Compound  Symmetry  Method  Result
Ca2La3NpN6  P-1  DFT (r2SCAN)  average Bader charge of Ca 1.47 e; average Bader charge of La 1.77 e; average Bader charge of Np 2.19 e; average Bader charge of N -1.74 e
layered antiperovskite Li7O2Br3  I4/mmm  DFT (r2SCAN)  average Bader charge of Li 0.90 e; average Bader charge of O -1.74 e; average Bader charge of Br -0.93 e